PBEsol predicts that CoPd3Cu2Sn6 (P-3m1) (remark: doubtful: the average over energy may be far from the value at the Fermi level itself, and can even change the other way) has a density of states within about 0.4 eV of the Fermi level of 0.505 states/eV per atom.